Relaxed structures from a DFT study of these cases:
- a 2-atom Mn cluster on Ru(0001), with a quarter layer of O in hcp hollows (2×2)
- a single Mn adatom on Ru(0001), with a quarter layer of O in hcp hollows (2×2)
- a 3-atom Mn cluster on Ru(0001), with a quarter layer of O in hcp hollows (2×2)
- a 4-atom Mn cluster on Ru(0001), with a quarter layer of O in hcp hollows (2×2)
- a 5-atom Mn cluster on Ru(0001), with a quarter layer of O in hcp hollows (2×2)
- a 6-atom Mn cluster on Ru(0001), with a quarter layer of O in hcp hollows (2×2)

They can include metastable forms and reference structures, such as a clean host or a free molecule. Learned potentials proposed many of the starting structures, and made any amorphous part.

A slab (Mn3O4Ru64, net moment 2.6 μB), relaxed in r2SCAN+rVV10 with the first 32 atoms held:
71
Lattice="10.788 0 0 -5.394 9.3427 0 0 0 26" pbc="T T F"
Ru -0.004 1.56 2
Ru 2.693 1.56 2
Ru 5.39 1.56 2
Ru 8.087 1.56 2
Ru -1.353 3.896 2
Ru 1.344 3.896 2
Ru 4.041 3.896 2
Ru 6.738 3.896 2
Ru -2.701 6.231 2
Ru -0.004 6.231 2
Ru 2.693 6.231 2
Ru 5.39 6.231 2
Ru -4.05 8.567 2
Ru -1.353 8.567 2
Ru 1.344 8.567 2
Ru 4.041 8.567 2
Ru 1.344 0.781 4.126
Ru 4.041 0.781 4.126
Ru 6.738 0.781 4.126
Ru 9.435 0.781 4.126
Ru -0.004 3.117 4.126
Ru 2.693 3.117 4.126
Ru 5.39 3.117 4.126
Ru 8.087 3.117 4.126
Ru -1.353 5.453 4.126
Ru 1.344 5.453 4.126
Ru 4.041 5.453 4.126
Ru 6.738 5.453 4.126
Ru -2.701 7.788 4.126
Ru -0.004 7.788 4.126
Ru 2.693 7.788 4.126
Ru 5.39 7.788 4.126
Ru 8.094 1.537 6.235
Ru 0.005 1.558 6.207
Ru 4.038 3.915 6.24
Ru 6.731 3.909 6.207
Ru -2.694 6.235 6.214
Ru 2.689 6.228 6.228
Ru 5.371 6.216 6.24
Ru 2.687 1.544 6.265
Ru 5.39 1.556 6.253
Ru -1.325 3.906 6.265
Ru 1.327 3.904 6.29
Ru -0.006 6.212 6.287
Ru -4.021 8.579 6.27
Ru -1.369 8.562 6.257
Ru 1.356 8.564 6.25
Ru 4.015 8.575 6.263
Ru 2.742 3.09 8.294
Ru 8.074 3.117 8.29
Ru 5.374 3.189 8.293
Ru 6.677 5.448 8.306
Ru -0.017 7.833 8.294
Ru 5.398 7.791 8.262
Ru 1.442 0.724 8.387
Ru 6.758 0.725 8.359
Ru 9.415 0.734 8.362
Ru 4.011 0.765 8.352
Ru 0.006 3.197 8.39
Ru -1.287 5.394 8.397
Ru 1.259 5.407 8.383
Ru 4.121 5.415 8.356
Ru -2.707 7.828 8.392
Ru 2.695 7.875 8.37
O 0.059 1.56 9.548
O 2.695 6.227 9.49
O -2.739 6.048 9.727
Mn 8.123 1.581 10.403
Mn 5.448 1.923 10.425
Mn 7.38 4.322 10.506
O 6.929 2.705 11.419

A slab (Mn3O4Ru64, net moment 3.6 μB), relaxed in RPBE with the first 32 atoms held:
71
Lattice="10.788 0 0 -5.394 9.3427 0 0 0 26" pbc="T T F"
Ru -0.004 1.56 2
Ru 2.693 1.56 2
Ru 5.39 1.56 2
Ru 8.087 1.56 2
Ru -1.353 3.896 2
Ru 1.344 3.896 2
Ru 4.041 3.896 2
Ru 6.738 3.896 2
Ru -2.701 6.231 2
Ru -0.004 6.231 2
Ru 2.693 6.231 2
Ru 5.39 6.231 2
Ru -4.05 8.567 2
Ru -1.353 8.567 2
Ru 1.344 8.567 2
Ru 4.041 8.567 2
Ru 1.344 0.781 4.126
Ru 4.041 0.781 4.126
Ru 6.738 0.781 4.126
Ru 9.435 0.781 4.126
Ru -0.004 3.117 4.126
Ru 2.693 3.117 4.126
Ru 5.39 3.117 4.126
Ru 8.087 3.117 4.126
Ru -1.353 5.453 4.126
Ru 1.344 5.453 4.126
Ru 4.041 5.453 4.126
Ru 6.738 5.453 4.126
Ru -2.701 7.788 4.126
Ru -0.004 7.788 4.126
Ru 2.693 7.788 4.126
Ru 5.39 7.788 4.126
Ru 2.693 1.544 6.312
Ru 8.089 1.537 6.307
Ru -0.009 1.566 6.265
Ru 5.389 1.55 6.259
Ru -1.33 3.909 6.313
Ru 1.331 3.907 6.311
Ru 4.055 3.907 6.304
Ru 6.737 3.917 6.288
Ru -2.702 6.232 6.271
Ru -0.02 6.217 6.294
Ru 2.7 6.232 6.265
Ru 5.388 6.204 6.317
Ru -4.029 8.561 6.293
Ru -1.374 8.581 6.324
Ru 1.362 8.58 6.308
Ru 4.023 8.577 6.305
Ru 8.094 3.109 8.344
Ru 0.002 7.795 8.35
Ru 5.379 7.786 8.346
Ru 1.363 0.718 8.434
Ru 5.441 3.161 8.421
Ru 1.28 5.467 8.438
Ru 3.969 0.738 8.527
Ru 6.804 0.743 8.46
Ru 9.372 0.745 8.456
Ru 2.692 3.103 8.466
Ru -0.011 3.192 8.511
Ru -1.278 5.409 8.459
Ru 4.115 5.419 8.527
Ru 6.67 5.414 8.457
Ru -2.702 7.872 8.462
Ru 2.693 7.859 8.456
O -2.696 6.229 9.638
O -0.053 1.525 9.843
O 5.443 1.546 9.813
O 2.669 6.301 9.835
Mn 1.621 2.093 10.648
Mn 4.215 2.92 10.609
Mn 2.276 4.571 10.689

A slab (Mn3O4Ru64, net moment 3.7 μB), relaxed in PBEsol with the first 32 atoms held:
71
Lattice="10.788 0 0 -5.394 9.3427 0 0 0 26" pbc="T T F"
Ru -0.004 1.56 2
Ru 2.693 1.56 2
Ru 5.39 1.56 2
Ru 8.087 1.56 2
Ru -1.353 3.896 2
Ru 1.344 3.896 2
Ru 4.041 3.896 2
Ru 6.738 3.896 2
Ru -2.701 6.231 2
Ru -0.004 6.231 2
Ru 2.693 6.231 2
Ru 5.39 6.231 2
Ru -4.05 8.567 2
Ru -1.353 8.567 2
Ru 1.344 8.567 2
Ru 4.041 8.567 2
Ru 1.344 0.781 4.126
Ru 4.041 0.781 4.126
Ru 6.738 0.781 4.126
Ru 9.435 0.781 4.126
Ru -0.004 3.117 4.126
Ru 2.693 3.117 4.126
Ru 5.39 3.117 4.126
Ru 8.087 3.117 4.126
Ru -1.353 5.453 4.126
Ru 1.344 5.453 4.126
Ru 4.041 5.453 4.126
Ru 6.738 5.453 4.126
Ru -2.701 7.788 4.126
Ru -0.004 7.788 4.126
Ru 2.693 7.788 4.126
Ru 5.39 7.788 4.126
Ru 2.692 1.534 6.238
Ru 5.388 1.549 6.215
Ru -0.008 1.568 6.22
Ru 1.324 3.911 6.242
Ru 4.063 3.911 6.239
Ru 6.739 3.919 6.228
Ru -2.701 6.232 6.224
Ru -0.024 6.217 6.232
Ru 2.701 6.231 6.221
Ru -4.029 8.558 6.232
Ru 8.09 1.535 6.253
Ru -1.328 3.91 6.252
Ru 5.388 6.202 6.255
Ru -1.376 8.583 6.262
Ru 1.364 8.581 6.252
Ru 4.02 8.577 6.251
Ru 8.094 3.109 8.247
Ru 5.378 7.788 8.248
Ru 1.37 0.707 8.33
Ru 2.696 3.107 8.342
Ru 5.451 3.171 8.321
Ru -1.273 5.407 8.346
Ru 6.665 5.411 8.345
Ru 1.265 5.468 8.333
Ru 0.002 7.794 8.252
Ru -2.703 7.879 8.349
Ru 3.956 0.738 8.412
Ru 6.812 0.737 8.356
Ru 9.362 0.738 8.354
Ru -0.012 3.204 8.401
Ru 4.125 5.414 8.41
Ru 2.693 7.864 8.355
O -2.696 6.23 9.461
O 5.431 1.546 9.627
O -0.036 1.539 9.651
O 2.672 6.269 9.651
Mn 1.596 2.16 10.415
Mn 4.162 2.838 10.396
Mn 2.381 4.519 10.418

A slab (Mn4O4Ru64, net moment 0.2 μB), relaxed in r2SCAN+rVV10 with the first 32 atoms held:
72
Lattice="10.788 0 0 -5.394 9.3427 0 0 0 26" pbc="T T F"
Ru -0.004 1.56 2
Ru 2.693 1.56 2
Ru 5.39 1.56 2
Ru 8.087 1.56 2
Ru -1.353 3.896 2
Ru 1.344 3.896 2
Ru 4.041 3.896 2
Ru 6.738 3.896 2
Ru -2.701 6.231 2
Ru -0.004 6.231 2
Ru 2.693 6.231 2
Ru 5.39 6.231 2
Ru -4.05 8.567 2
Ru -1.353 8.567 2
Ru 1.344 8.567 2
Ru 4.041 8.567 2
Ru 1.344 0.781 4.126
Ru 4.041 0.781 4.126
Ru 6.738 0.781 4.126
Ru 9.435 0.781 4.126
Ru -0.004 3.117 4.126
Ru 2.693 3.117 4.126
Ru 5.39 3.117 4.126
Ru 8.087 3.117 4.126
Ru -1.353 5.453 4.126
Ru 1.344 5.453 4.126
Ru 4.041 5.453 4.126
Ru 6.738 5.453 4.126
Ru -2.701 7.788 4.126
Ru -0.004 7.788 4.126
Ru 2.693 7.788 4.126
Ru 5.39 7.788 4.126
Ru 8.099 1.536 6.247
Ru 0.008 1.56 6.205
Ru 5.388 1.559 6.217
Ru 1.322 3.9 6.249
Ru -2.699 6.226 6.225
Ru 2.697 6.221 6.216
Ru -4.034 8.581 6.25
Ru 1.357 8.572 6.247
Ru 4.03 8.584 6.248
Ru 2.691 1.532 6.252
Ru -1.329 3.895 6.25
Ru 4.067 3.905 6.255
Ru 6.718 3.907 6.253
Ru -0.004 6.212 6.263
Ru 5.393 6.204 6.256
Ru -1.366 8.571 6.261
Ru 2.696 3.118 8.248
Ru 8.082 3.114 8.258
Ru 5.386 7.781 8.26
Ru 1.422 0.73 8.358
Ru 3.958 0.754 8.372
Ru 6.793 0.78 8.378
Ru 9.39 0.755 8.371
Ru -0.008 3.201 8.358
Ru 5.389 3.203 8.355
Ru -1.297 5.387 8.366
Ru 1.28 5.39 8.37
Ru 4.123 5.404 8.356
Ru 6.656 5.406 8.358
Ru 0.01 7.793 8.375
Ru 2.719 7.827 8.377
Ru -2.73 7.857 8.364
O 0.053 1.583 9.512
O 5.281 1.663 9.674
O 2.733 6.074 9.672
O -2.76 6.183 9.655
Mn 8.15 0.024 10.477
Mn 1.354 7.04 10.598
Mn -1.289 7.069 10.556
Mn 0.05 9.339 10.607

A slab (Mn4O4Ru64, net moment 0.6 μB), relaxed in r2SCAN+rVV10 with the first 32 atoms held:
72
Lattice="10.788 0 0 -5.394 9.3427 0 0 0 26" pbc="T T F"
Ru -0.004 1.56 2
Ru 2.693 1.56 2
Ru 5.39 1.56 2
Ru 8.087 1.56 2
Ru -1.353 3.896 2
Ru 1.344 3.896 2
Ru 4.041 3.896 2
Ru 6.738 3.896 2
Ru -2.701 6.231 2
Ru -0.004 6.231 2
Ru 2.693 6.231 2
Ru 5.39 6.231 2
Ru -4.05 8.567 2
Ru -1.353 8.567 2
Ru 1.344 8.567 2
Ru 4.041 8.567 2
Ru 1.344 0.781 4.126
Ru 4.041 0.781 4.126
Ru 6.738 0.781 4.126
Ru 9.435 0.781 4.126
Ru -0.004 3.117 4.126
Ru 2.693 3.117 4.126
Ru 5.39 3.117 4.126
Ru 8.087 3.117 4.126
Ru -1.353 5.453 4.126
Ru 1.344 5.453 4.126
Ru 4.041 5.453 4.126
Ru 6.738 5.453 4.126
Ru -2.701 7.788 4.126
Ru -0.004 7.788 4.126
Ru 2.693 7.788 4.126
Ru 5.39 7.788 4.126
Ru 5.393 1.544 6.218
Ru -0.006 1.562 6.221
Ru 6.737 3.918 6.232
Ru -2.695 6.23 6.231
Ru -0.013 6.211 6.248
Ru 2.707 6.232 6.223
Ru -4.024 8.561 6.242
Ru 2.695 1.533 6.256
Ru 8.092 1.53 6.26
Ru -1.324 3.908 6.26
Ru 1.329 3.906 6.256
Ru 4.059 3.907 6.252
Ru 5.393 6.202 6.263
Ru -1.375 8.581 6.267
Ru 1.371 8.578 6.261
Ru 4.018 8.578 6.258
Ru 1.388 0.719 8.341
Ru 2.7 3.111 8.347
Ru 8.093 3.11 8.252
Ru 5.431 3.175 8.307
Ru 1.272 5.45 8.341
Ru 0.001 7.794 8.259
Ru 5.383 7.788 8.253
Ru 3.957 0.741 8.41
Ru 6.822 0.733 8.363
Ru 9.351 0.733 8.36
Ru -0.007 3.198 8.395
Ru -1.264 5.402 8.359
Ru 4.126 5.406 8.405
Ru 6.66 5.406 8.355
Ru -2.701 7.881 8.361
Ru 2.691 7.87 8.366
O -2.693 6.226 9.473
O -0.056 1.512 9.635
O 5.438 1.54 9.631
O 2.689 6.277 9.65
Mn 1.548 2.079 10.572
Mn 4.338 2.87 10.572
Mn 2.343 4.556 10.553
Mn 2.899 2.649 12.666

A slab (Mn4O4Ru64, net moment 0.8 μB), relaxed in r2SCAN+rVV10 with the first 32 atoms held:
72
Lattice="10.788 0 0 -5.394 9.3427 0 0 0 26" pbc="T T F"
Ru -0.004 1.56 2
Ru 2.693 1.56 2
Ru 5.39 1.56 2
Ru 8.087 1.56 2
Ru -1.353 3.896 2
Ru 1.344 3.896 2
Ru 4.041 3.896 2
Ru 6.738 3.896 2
Ru -2.701 6.231 2
Ru -0.004 6.231 2
Ru 2.693 6.231 2
Ru 5.39 6.231 2
Ru -4.05 8.567 2
Ru -1.353 8.567 2
Ru 1.344 8.567 2
Ru 4.041 8.567 2
Ru 1.344 0.781 4.126
Ru 4.041 0.781 4.126
Ru 6.738 0.781 4.126
Ru 9.435 0.781 4.126
Ru -0.004 3.117 4.126
Ru 2.693 3.117 4.126
Ru 5.39 3.117 4.126
Ru 8.087 3.117 4.126
Ru -1.353 5.453 4.126
Ru 1.344 5.453 4.126
Ru 4.041 5.453 4.126
Ru 6.738 5.453 4.126
Ru -2.701 7.788 4.126
Ru -0.004 7.788 4.126
Ru 2.693 7.788 4.126
Ru 5.39 7.788 4.126
Ru 5.4 1.548 6.205
Ru 0.003 1.558 6.226
Ru 1.326 3.906 6.25
Ru 6.728 3.914 6.25
Ru -2.693 6.23 6.204
Ru -0.013 6.21 6.241
Ru 2.699 6.235 6.209
Ru -1.373 8.568 6.244
Ru 2.694 1.534 6.255
Ru 8.093 1.531 6.266
Ru -1.328 3.903 6.274
Ru 4.062 3.91 6.264
Ru 5.396 6.205 6.263
Ru -4.027 8.575 6.277
Ru 1.372 8.578 6.255
Ru 4.023 8.579 6.266
Ru 0.002 7.788 8.245
Ru 2.71 3.117 8.32
Ru 8.081 3.115 8.271
Ru 1.266 5.428 8.334
Ru 5.386 7.777 8.276
Ru 1.428 0.732 8.379
Ru 3.977 0.725 8.352
Ru 6.812 0.734 8.364
Ru 9.342 0.729 8.363
Ru 5.424 3.145 8.365
Ru 0.003 3.204 8.381
Ru -1.274 5.403 8.362
Ru 4.099 5.433 8.429
Ru 6.687 5.422 8.375
Ru -2.702 7.871 8.362
Ru 2.691 7.87 8.358
O -0.032 1.531 9.485
O -2.655 6.249 9.517
O 2.6 6.295 9.648
O 5.405 1.429 9.67
Mn 3.905 2.398 10.518
Mn 2.414 4.548 10.549
Mn 5.521 4.593 10.509
Mn 3.994 4.483 12.617

A slab (Mn4O4Ru64, net moment 0.5 μB), relaxed in r2SCAN+rVV10 with the first 32 atoms held:
72
Lattice="10.788 0 0 -5.394 9.3427 0 0 0 26" pbc="T T F"
Ru -0.004 1.56 2
Ru 2.693 1.56 2
Ru 5.39 1.56 2
Ru 8.087 1.56 2
Ru -1.353 3.896 2
Ru 1.344 3.896 2
Ru 4.041 3.896 2
Ru 6.738 3.896 2
Ru -2.701 6.231 2
Ru -0.004 6.231 2
Ru 2.693 6.231 2
Ru 5.39 6.231 2
Ru -4.05 8.567 2
Ru -1.353 8.567 2
Ru 1.344 8.567 2
Ru 4.041 8.567 2
Ru 1.344 0.781 4.126
Ru 4.041 0.781 4.126
Ru 6.738 0.781 4.126
Ru 9.435 0.781 4.126
Ru -0.004 3.117 4.126
Ru 2.693 3.117 4.126
Ru 5.39 3.117 4.126
Ru 8.087 3.117 4.126
Ru -1.353 5.453 4.126
Ru 1.344 5.453 4.126
Ru 4.041 5.453 4.126
Ru 6.738 5.453 4.126
Ru -2.701 7.788 4.126
Ru -0.004 7.788 4.126
Ru 2.693 7.788 4.126
Ru 5.39 7.788 4.126
Ru 2.686 1.535 6.247
Ru 8.097 1.537 6.246
Ru 0 1.563 6.206
Ru 5.382 1.562 6.217
Ru -1.331 3.898 6.248
Ru 1.32 3.902 6.246
Ru -2.704 6.23 6.226
Ru 2.691 6.224 6.217
Ru -4.038 8.585 6.246
Ru 1.353 8.572 6.246
Ru 4.026 8.587 6.246
Ru 4.063 3.909 6.252
Ru 6.715 3.908 6.252
Ru -0.007 6.214 6.262
Ru 5.388 6.205 6.252
Ru -1.369 8.573 6.261
Ru 2.695 3.118 8.25
Ru 8.08 3.115 8.261
Ru 5.386 7.783 8.261
Ru 1.421 0.732 8.364
Ru 3.951 0.755 8.382
Ru 6.791 0.786 8.386
Ru 9.386 0.752 8.378
Ru -0.008 3.207 8.364
Ru 5.389 3.205 8.361
Ru -1.301 5.387 8.373
Ru 1.277 5.387 8.38
Ru 4.119 5.407 8.362
Ru 6.652 5.403 8.364
Ru 0.01 7.796 8.386
Ru 2.722 7.831 8.386
Ru -2.734 7.864 8.37
O 0.047 1.589 9.516
O 5.272 1.67 9.681
O 2.728 6.075 9.68
O -2.773 6.188 9.659
Mn 8.139 0.023 10.486
Mn 1.341 7.035 10.599
Mn -1.301 7.067 10.562
Mn 0.035 9.337 10.603

A slab (Mn4O4Ru64, net moment 0.3 μB), relaxed in r2SCAN+rVV10 with the first 32 atoms held:
72
Lattice="10.788 0 0 -5.394 9.3427 0 0 0 26" pbc="T T F"
Ru -0.004 1.56 2
Ru 2.693 1.56 2
Ru 5.39 1.56 2
Ru 8.087 1.56 2
Ru -1.353 3.896 2
Ru 1.344 3.896 2
Ru 4.041 3.896 2
Ru 6.738 3.896 2
Ru -2.701 6.231 2
Ru -0.004 6.231 2
Ru 2.693 6.231 2
Ru 5.39 6.231 2
Ru -4.05 8.567 2
Ru -1.353 8.567 2
Ru 1.344 8.567 2
Ru 4.041 8.567 2
Ru 1.344 0.781 4.126
Ru 4.041 0.781 4.126
Ru 6.738 0.781 4.126
Ru 9.435 0.781 4.126
Ru -0.004 3.117 4.126
Ru 2.693 3.117 4.126
Ru 5.39 3.117 4.126
Ru 8.087 3.117 4.126
Ru -1.353 5.453 4.126
Ru 1.344 5.453 4.126
Ru 4.041 5.453 4.126
Ru 6.738 5.453 4.126
Ru -2.701 7.788 4.126
Ru -0.004 7.788 4.126
Ru 2.693 7.788 4.126
Ru 5.39 7.788 4.126
Ru 8.074 1.541 6.244
Ru 0.004 1.563 6.223
Ru 5.389 1.562 6.231
Ru 4.063 3.894 6.242
Ru -2.703 6.218 6.219
Ru 2.687 6.236 6.223
Ru -1.356 8.591 6.233
Ru 2.694 1.532 6.26
Ru -1.33 3.91 6.258
Ru 1.32 3.907 6.256
Ru 6.714 3.909 6.266
Ru -0.005 6.202 6.256
Ru 5.387 6.208 6.257
Ru -4.035 8.581 6.25
Ru 1.366 8.583 6.255
Ru 4.025 8.578 6.256
Ru 2.686 3.116 8.258
Ru 8.091 3.12 8.261
Ru -2.66 7.845 8.315
Ru 0.002 7.782 8.254
Ru 1.427 0.739 8.411
Ru 3.959 0.731 8.361
Ru 6.823 0.73 8.363
Ru 9.357 0.778 8.35
Ru -0.005 3.204 8.369
Ru 5.39 3.215 8.366
Ru -1.274 5.407 8.369
Ru 1.257 5.402 8.364
Ru 4.085 5.391 8.352
Ru 6.654 5.411 8.411
Ru 5.393 7.782 8.355
Ru 2.685 7.872 8.397
O 5.391 1.558 9.475
O -2.661 6.211 9.64
O 2.632 6.184 9.641
O -0.016 1.622 9.656
Mn 4.208 6.811 10.581
Mn -3.751 7.554 10.579
Mn 5.066 9.252 10.566
Mn 5.584 7.347 12.673

A slab (Mn4O4Ru64, net moment 16.1 μB), relaxed in r2SCAN+rVV10 with the first 32 atoms held:
72
Lattice="10.788 0 0 -5.394 9.3427 0 0 0 26" pbc="T T F"
Ru -0.004 1.56 2
Ru 2.693 1.56 2
Ru 5.39 1.56 2
Ru 8.087 1.56 2
Ru -1.353 3.896 2
Ru 1.344 3.896 2
Ru 4.041 3.896 2
Ru 6.738 3.896 2
Ru -2.701 6.231 2
Ru -0.004 6.231 2
Ru 2.693 6.231 2
Ru 5.39 6.231 2
Ru -4.05 8.567 2
Ru -1.353 8.567 2
Ru 1.344 8.567 2
Ru 4.041 8.567 2
Ru 1.344 0.781 4.126
Ru 4.041 0.781 4.126
Ru 6.738 0.781 4.126
Ru 9.435 0.781 4.126
Ru -0.004 3.117 4.126
Ru 2.693 3.117 4.126
Ru 5.39 3.117 4.126
Ru 8.087 3.117 4.126
Ru -1.353 5.453 4.126
Ru 1.344 5.453 4.126
Ru 4.041 5.453 4.126
Ru 6.738 5.453 4.126
Ru -2.701 7.788 4.126
Ru -0.004 7.788 4.126
Ru 2.693 7.788 4.126
Ru 5.39 7.788 4.126
Ru 5.382 1.558 6.229
Ru -1.35 3.885 6.225
Ru 1.344 3.91 6.249
Ru 0.021 6.222 6.224
Ru 2.696 6.218 6.207
Ru 5.382 6.222 6.24
Ru -4.037 8.574 6.247
Ru 1.339 8.596 6.248
Ru 4.036 8.564 6.224
Ru 2.698 1.549 6.261
Ru 0.001 1.562 6.254
Ru 8.068 1.558 6.252
Ru 4.058 3.906 6.287
Ru 6.733 3.895 6.268
Ru -2.7 6.239 6.251
Ru -1.367 8.585 6.267
Ru 9.367 0.767 8.308
Ru -0.001 3.148 8.335
Ru 2.642 3.111 8.296
Ru 8.144 3.158 8.331
Ru -1.26 5.402 8.275
Ru 6.687 5.4 8.322
Ru -0.013 7.754 8.267
Ru 2.656 7.83 8.293
Ru 5.408 7.782 8.314
Ru 6.808 0.738 8.364
Ru 1.388 0.788 8.382
Ru 3.972 0.751 8.366
Ru 5.385 3.217 8.379
Ru 4.102 5.437 8.396
Ru 1.347 5.454 8.374
Ru -2.656 7.793 8.374
O 5.388 1.569 9.486
O 2.853 6.401 9.759
Mn -2.58 5.69 10.342
Mn -0.287 1.518 10.39
O -2.553 7.554 10.517
Mn 3.908 7.948 10.481
Mn -4.131 8.518 10.551
O 5.08 9.181 11.38

A slab (Mn4O4Ru64, net moment 0.2 μB), relaxed in RPBE with the first 32 atoms held:
72
Lattice="10.788 0 0 -5.394 9.3427 0 0 0 26" pbc="T T F"
Ru -0.004 1.56 2
Ru 2.693 1.56 2
Ru 5.39 1.56 2
Ru 8.087 1.56 2
Ru -1.353 3.896 2
Ru 1.344 3.896 2
Ru 4.041 3.896 2
Ru 6.738 3.896 2
Ru -2.701 6.231 2
Ru -0.004 6.231 2
Ru 2.693 6.231 2
Ru 5.39 6.231 2
Ru -4.05 8.567 2
Ru -1.353 8.567 2
Ru 1.344 8.567 2
Ru 4.041 8.567 2
Ru 1.344 0.781 4.126
Ru 4.041 0.781 4.126
Ru 6.738 0.781 4.126
Ru 9.435 0.781 4.126
Ru -0.004 3.117 4.126
Ru 2.693 3.117 4.126
Ru 5.39 3.117 4.126
Ru 8.087 3.117 4.126
Ru -1.353 5.453 4.126
Ru 1.344 5.453 4.126
Ru 4.041 5.453 4.126
Ru 6.738 5.453 4.126
Ru -2.701 7.788 4.126
Ru -0.004 7.788 4.126
Ru 2.693 7.788 4.126
Ru 5.39 7.788 4.126
Ru -0.001 1.562 6.245
Ru 2.684 1.537 6.3
Ru 8.096 1.543 6.298
Ru 5.381 1.56 6.26
Ru -1.335 3.894 6.301
Ru 1.321 3.899 6.3
Ru 4.059 3.906 6.3
Ru 6.721 3.905 6.301
Ru -2.703 6.23 6.267
Ru -0.005 6.221 6.32
Ru 2.689 6.223 6.26
Ru 5.389 6.211 6.301
Ru -4.042 8.583 6.3
Ru -1.362 8.571 6.319
Ru 1.352 8.571 6.293
Ru 4.031 8.583 6.298
Ru 2.694 3.117 8.335
Ru 8.076 3.115 8.353
Ru 5.389 3.177 8.445
Ru 4.093 5.422 8.445
Ru 6.674 5.415 8.45
Ru 5.384 7.779 8.353
Ru 1.407 0.737 8.459
Ru 3.96 0.77 8.486
Ru 6.775 0.8 8.489
Ru 9.39 0.755 8.486
Ru -0.01 3.193 8.459
Ru -1.324 5.396 8.472
Ru 1.295 5.387 8.485
Ru -2.737 7.84 8.47
Ru 0.008 7.795 8.506
Ru 2.727 7.811 8.489
O 0.045 1.588 9.672
O 5.202 1.707 9.884
O 2.726 5.999 9.883
O -2.771 6.191 9.854
Mn -1.235 7.094 10.636
Mn 2.68 9.334 10.584
Mn 1.352 7.043 10.706
Mn 0.041 9.341 10.707

A slab (Mn4O4Ru64, net moment 0.2 μB), relaxed in PBEsol with the first 32 atoms held:
72
Lattice="10.788 0 0 -5.394 9.3427 0 0 0 26" pbc="T T F"
Ru -0.004 1.56 2
Ru 2.693 1.56 2
Ru 5.39 1.56 2
Ru 8.087 1.56 2
Ru -1.353 3.896 2
Ru 1.344 3.896 2
Ru 4.041 3.896 2
Ru 6.738 3.896 2
Ru -2.701 6.231 2
Ru -0.004 6.231 2
Ru 2.693 6.231 2
Ru 5.39 6.231 2
Ru -4.05 8.567 2
Ru -1.353 8.567 2
Ru 1.344 8.567 2
Ru 4.041 8.567 2
Ru 1.344 0.781 4.126
Ru 4.041 0.781 4.126
Ru 6.738 0.781 4.126
Ru 9.435 0.781 4.126
Ru -0.004 3.117 4.126
Ru 2.693 3.117 4.126
Ru 5.39 3.117 4.126
Ru 8.087 3.117 4.126
Ru -1.353 5.453 4.126
Ru 1.344 5.453 4.126
Ru 4.041 5.453 4.126
Ru 6.738 5.453 4.126
Ru -2.701 7.788 4.126
Ru -0.004 7.788 4.126
Ru 2.693 7.788 4.126
Ru 5.39 7.788 4.126
Ru 2.684 1.537 6.239
Ru 8.099 1.542 6.238
Ru -0.003 1.56 6.203
Ru 5.377 1.562 6.21
Ru -1.332 3.895 6.243
Ru 1.32 3.899 6.239
Ru 4.063 3.908 6.248
Ru 6.72 3.906 6.25
Ru -2.703 6.23 6.222
Ru 2.689 6.219 6.21
Ru 5.389 6.209 6.25
Ru -4.04 8.585 6.242
Ru -1.37 8.574 6.25
Ru 1.36 8.576 6.222
Ru 4.032 8.586 6.239
Ru -0.006 6.213 6.25
Ru 2.696 3.118 8.24
Ru 1.411 0.735 8.346
Ru 8.079 3.118 8.257
Ru -0.011 3.198 8.346
Ru 5.391 3.194 8.348
Ru 4.109 5.415 8.348
Ru 5.387 7.781 8.257
Ru 9.371 0.744 8.385
Ru 3.948 0.765 8.37
Ru 6.785 0.794 8.373
Ru -1.307 5.389 8.369
Ru 1.285 5.379 8.369
Ru 6.667 5.412 8.353
Ru 0.01 7.797 8.368
Ru 2.727 7.823 8.374
Ru -2.734 7.859 8.367
O 0.038 1.584 9.495
O 5.245 1.664 9.676
O 2.711 6.055 9.675
O -2.735 6.211 9.658
Mn -1.198 7.113 10.401
Mn 2.59 9.282 10.393
Mn 1.313 7.063 10.454
Mn 0.037 9.296 10.454

A slab (Mn4O4Ru64, net moment 0.7 μB), relaxed in RPBE with the first 32 atoms held:
72
Lattice="10.788 0 0 -5.394 9.3427 0 0 0 26" pbc="T T F"
Ru -0.004 1.56 2
Ru 2.693 1.56 2
Ru 5.39 1.56 2
Ru 8.087 1.56 2
Ru -1.353 3.896 2
Ru 1.344 3.896 2
Ru 4.041 3.896 2
Ru 6.738 3.896 2
Ru -2.701 6.231 2
Ru -0.004 6.231 2
Ru 2.693 6.231 2
Ru 5.39 6.231 2
Ru -4.05 8.567 2
Ru -1.353 8.567 2
Ru 1.344 8.567 2
Ru 4.041 8.567 2
Ru 1.344 0.781 4.126
Ru 4.041 0.781 4.126
Ru 6.738 0.781 4.126
Ru 9.435 0.781 4.126
Ru -0.004 3.117 4.126
Ru 2.693 3.117 4.126
Ru 5.39 3.117 4.126
Ru 8.087 3.117 4.126
Ru -1.353 5.453 4.126
Ru 1.344 5.453 4.126
Ru 4.041 5.453 4.126
Ru 6.738 5.453 4.126
Ru -2.701 7.788 4.126
Ru -0.004 7.788 4.126
Ru 2.693 7.788 4.126
Ru 5.39 7.788 4.126
Ru 2.694 1.536 6.312
Ru 8.075 1.545 6.297
Ru 0.002 1.562 6.265
Ru 5.39 1.561 6.27
Ru -1.335 3.907 6.305
Ru 1.326 3.905 6.304
Ru 4.059 3.891 6.292
Ru 6.717 3.908 6.32
Ru -2.702 6.224 6.264
Ru -0.002 6.21 6.304
Ru 2.689 6.236 6.266
Ru 5.389 6.211 6.309
Ru -4.037 8.577 6.304
Ru -1.357 8.587 6.287
Ru 1.363 8.581 6.308
Ru 4.029 8.575 6.313
Ru 2.684 3.118 8.346
Ru 8.092 3.122 8.349
Ru 0 7.783 8.344
Ru -1.289 5.417 8.45
Ru 1.278 5.414 8.449
Ru -2.664 7.832 8.431
Ru 3.968 0.739 8.456
Ru 6.814 0.736 8.458
Ru 1.416 0.753 8.517
Ru 9.37 0.788 8.45
Ru -0.004 3.185 8.454
Ru 5.389 3.202 8.46
Ru 4.066 5.399 8.452
Ru 6.668 5.41 8.521
Ru 5.393 7.785 8.454
Ru 2.682 7.855 8.505
O 5.392 1.557 9.631
O -0.026 1.635 9.833
O -2.644 6.194 9.817
O 2.64 6.181 9.837
Mn 5.083 9.207 10.647
Mn 4.262 6.821 10.655
Mn -3.82 7.498 10.695
Mn 5.521 7.321 12.731
